B3LYP-D4/C-PCM with no outer waters predicts that the water-solvated [Cu(C₂H₃O₂)(H₂O)] complex (linear, singlet, ligand bound by 1 carboxyl O; ligand, in any protonation state: acetate) has a highest harmonic vibrational frequency of 3799 cm⁻¹.
B3LYP-D4/C-PCM with no outer waters predicts that the water-solvated [Mg(C₆H₄O₂)(H₂O)₄] complex (octahedral, singlet, ligand bound by 2 phenolic O; ligand, in any protonation state: catecholate) has a highest harmonic vibrational frequency of 3846 cm⁻¹.
B3LYP-D4/C-PCM with no outer waters gives aqueous [Ni(C2H3N3)2(H2O)4]²⁺ (octahedral, triplet, ligand bound by 2 ring N, protonated at ring N ×2; ligand, in any protonation state: 1,2,4-triazole) a highest harmonic vibrational frequency of 3825 cm⁻¹.
B3LYP-D4/C-PCM with no outer waters predicts that [RuF₂(H₂O)₄]+ in water (octahedrally coordinated, doublet spin state) has a highest harmonic vibrational frequency of 3792 cm⁻¹.
B3LYP-D4/C-PCM with no outer waters predicts that the water-solvated [Ge(C₃H₄O₃)(OH)₂(H₂O)] complex (trigonal bipyramidal, singlet, ligand bound by 1 alcohol O and 1 carboxyl O; ligand, in any protonation state: L-lactate) has a highest harmonic vibrational frequency of 3785 cm⁻¹.
B3LYP-D4/C-PCM with no outer waters gives the water-solvated [ReO₂F₃(HF)] complex (six-coordinate, distorted octahedral, singlet spin state) a highest harmonic vibrational frequency of 3808 cm⁻¹.
B3LYP-D4/C-PCM with no outer waters gives the water-solvated [Co(H₂PO₄)₂(H₂O)₄] complex (octahedral, quartet, ligand bound by 2 phosphoryl O, protonated at phosphoryl O ×4; ligand, in any protonation state: phosphate) a highest harmonic vibrational frequency of 3829 cm⁻¹.
B3LYP-D4/C-PCM with no outer waters predicts that [Ga(H₃SiO₄)₂(H₂O)₄]+ in water (octahedral, singlet, ligand bound by 2 O, protonated at O ×6; ligand, in any protonation state: silicate) has a highest harmonic vibrational frequency of 3811 cm⁻¹.
B3LYP-D4/C-PCM with no outer waters gives aqueous-phase C₃H₆O₃ (singlet, protonated at alcohol O and carboxyl O; ligand, in any protonation state: L-lactate) a highest harmonic vibrational frequency of 3783 cm⁻¹.
B3LYP-D4/C-PCM with no outer waters gives [Si(C₂H₃NO₂)(OH)₃]- in aqueous media (trigonal bipyramidal, singlet, ligand bound by 1 O on N and 1 carbonyl O; ligand, in any protonation state: acetohydroxamate) a highest harmonic vibrational frequency of 3825 cm⁻¹.
B3LYP-D4/C-PCM with no outer waters predicts that aqueous [Si(C2H4NO2)2(OH)3]⁻ (trigonal bipyramidal, singlet, ligand bound by 2 amine N; ligand, in any protonation state: glycinate) has a highest harmonic vibrational frequency of 3835 cm⁻¹.
B3LYP-D4/C-PCM with no outer waters predicts that the water-solvated [Cu(C₆H₆O₇)(H₂O)₃] complex (octahedral, doublet, ligand bound by 1 alcohol OH and 2 carboxyl O, protonated at carboxyl O and coordinated alcohol O; ligand, in any protonation state: citrate) has a highest harmonic vibrational frequency of 3842 cm⁻¹.
B3LYP-D4/C-PCM with no outer waters predicts that the water-solvated [ReO₂(O₂)(OH)(H₂O)] complex (roughly octahedral, singlet, ligand bound by 2 O; ligand, in any protonation state: peroxide) has a highest harmonic vibrational frequency of 3822 cm⁻¹.
B3LYP-D4/C-PCM with no outer waters gives aqueous [Co(C2H3N3)(OH)(H2O)4]²⁺ (octahedral, singlet, ligand bound by 1 ring N, protonated at ring N; ligand, in any protonation state: 1,2,4-triazole) a highest harmonic vibrational frequency of 3791 cm⁻¹.
B3LYP-D4/C-PCM with no outer waters gives aqueous [Al(CH4N2O)(H2O)5]³⁺ (octahedral, singlet, ligand bound by 1 carbonyl O; ligand, in any protonation state: urea) a highest harmonic vibrational frequency of 3801 cm⁻¹.
B3LYP-D4/C-PCM with no outer waters gives aqueous [Mn(NH3)2(H2O)4]³⁺ (octahedral, quintet) a highest harmonic vibrational frequency of 3814 cm⁻¹.